Calculations on a nearest-neighbor B_Al–H_i pair in aluminum nitride (charge 0, spin 1/2, about Cs symmetry, nucleus: N with 1 B at 1.60 Å and 3 Al at 1.92 to 1.93 Å, 1.6 Å from the atom with the most spin, mean of 2 alike) with PBEsol on HSE06 geometries (remark: this charge is never the stable one) yield an a_iso(¹⁴N) of 7.80 MHz, a ¹⁴N dipolar HFCC A_dip (A∥ = A_iso + 2A_dip) of 2.32 MHz, a ¹⁴N NQCC of 1.45 MHz and a site spin magnetisation (Voronoi-cell integration) of 0.050 electrons.
With r2SCAN+rVV10//rev-vdW-DF2, we obtain for the reaction Co(iPr-dad)* → Co* + iPr-dad* on Co/Si-terminated CoSi2(110) (iPr-dad: 1,4-diisopropyl-1,4-diazabutadiene) (remark: this method puts whole depositions too far uphill) a ΔEr (each adsorbed species calculated separately) of -0.36 eV.
Calculations on an O atom (bonded to 2 In, 1 Ga and 1 Zn; 3.09 Å from the defect) at an O vacancy with one H 2.7 Å away (charge -1; as H on metal; the missing O was bonded to 2 In and 1 Zn; the metals nearest to the vacant site are Zn at 1.7 Å, In at 1.7 Å, In at 2.3 Å, Zn at 3.2 Å and In at 3.3 Å) in low-density amorphous InGaZnO4 (5.53 g/cm³) with LAK on r2SCAN geometries (remark: such values missed their lab check; a learned potential made the glass; metals trap two of the electrons, and in HSE06 such forms are almost never as stable as charge +1) yield a nuclear quadrupole coupling constant C_Q of ¹⁷O of -3.22 MHz.
With RPBE//rev-vdW-DF2, we obtain for the decomposition step of surface-bound cyclic C(O)CHCH2CHCHCHCHCH to cyclic C(O)CCH2CHCHCHCHCH plus adsorbed H on Rh(100) a barrier height from the adsorbed reactant to the transition state of 1.11 eV.
Calculations on a nearest-neighbor C_i–H_i pair in carbon in Fd-3m, cubic (total spin moment of 1 μB in the 0 charge state and 0 μB in the -1 charge state) with HSE06 (remark: such energies were too low in their lab check) yield an Eem^vert (e⁻ capture, initial q = 0) of 0.99 eV, a vertical photoionisation energy for electron release from charge state -1 of 1.12 eV, a vertical emission energy for radiative hole capture at charge state -1 of 4.18 eV and an optical ionization energy (vertical) for hole detrapping from charge 0 of 4.30 eV.
Calculations on boron interstitial migration in Nb4N3 in I4/mmm, tetragonal (B displaces a lattice N atom and takes its site en route, slowest direction [001]) with r2SCAN+rVV10 + harmonic transition-state theory on rescaled r2SCAN geometries and vibrations (remark: not checked against measurements; a lower path may have been missed) yield a log₁₀ D (D in m²/s) at 100 °C of -68.4, a log₁₀ D (D in m²/s) at 400 °C of -39.9, a log₁₀ D (D in m²/s) at 800 °C of -26.8, an Arrhenius activation energy Ea of diffusion at 400 °C of 4.72 eV and a base-10 logarithm of the Arrhenius prefactor for diffusion in m²/s at 400 °C of -4.6.
Calculations on Al on B's site next to Be on B's site in h-BN in P63/mmc (at the measured lattice, charge +1, spin 1, about C1 symmetry, nucleus: N with 2 B at 1.44 to 1.45 Å and 1 Be at 1.58 Å, 2.73 Å from the atom with the most spin) with r2SCAN on HSE06 geometries yield a ¹⁴N NQCC of 3.03 MHz and a site spin magnetisation (Voronoi-cell integration) of 0.312 electrons.
Calculations on the band of the bend of OH bonded to Hf and Si (one mode per cell) at the reacting site before the step O-H* + O-HfBr3* → (O)2HfBr2* + HBr (earlier: HfBr4 binds at O-H and loses Br as HBr) on amorphous SiO2 with 4.1 OH/nm² (1.5 nm² surface cell) with PBEsol (remark: not checked against measurements; one small patch, and a learned potential made the glass) yield an infrared intensity I⊥ (per cell, field perpendicular to the surface plane) of 93 km/mol.